Formula & Space group & Method & Remark & Maximum zone-center phonon frequency (no LO-TO splitting) [1/cm] \\
\hline
Ca3Mg2In3 & #71 & PET-OMat-S (machine-learned potential) & without LO-TO splitting & 229 \\
FeIr4Rh3 & #12 & PET-OMat-S (machine-learned potential) & without LO-TO splitting & 228 \\
NbMnCoGa & #216 & DFT-PBEsol & without LO-TO splitting & 268 \\
HfNi6Si6 & #191 & SevenNet-0 (machine-learned potential) & without LO-TO splitting & 501 \\
Au3Ag2Sn3 & #193 & DFT-PBEsol & without LO-TO splitting & 162 \\
Co2Pt6Ni & Fmmm & MACE-MPA-0 (machine-learned potential) & without LO-TO splitting & 222 \\
SrAg2GaSi & #107 & PET-OMat-S (machine-learned potential) & without LO-TO splitting & 265 \\
ZrNb2VN4 & #44 & DFT-PBEsol & without LO-TO splitting & 684 \\
Bi2SbTe & R-3m & PET-MAD-S 1.6 (machine-learned potential) & doubtful: it relaxed to a cell whose proportions differ from the given one's by over 8%; without LO-TO splitting & 120 \\
Cs5AuBr4 & #139 & MACE-MPA-0 (machine-learned potential) & without LO-TO splitting & 81 \\
BaSrCa2Sb2O & #107 & DFT-PBEsol & without LO-TO splitting & 294 \\
YPd4Sb2 & P42/mnm & SevenNet-0 (machine-learned potential) & without LO-TO splitting & 186 \\